DFT results

Sn4S6TeSe (space group R3m, No. 160); PBEsol; G_H: 22.98 GPa; VRH Young's modulus: 57.53 GPa; maximum phonon frequency at Γ (simulation cell): 299.3 cm⁻¹; energy of mixing ΔE_mix (reference states: Sn2S3Se and Sn2S3Te, both in space group R-3m): 3.340 meV atom⁻¹; Voigt-Reuss-Hill Poisson ratio ν_VRH: 0.252; aggregate compressional wave velocity V_P: 3.764 km s⁻¹
MnNiAs (space group F-43m), (110) surface, 8.0 Å film; PBE; total magnetic moment per atom: 1.33 μB per atom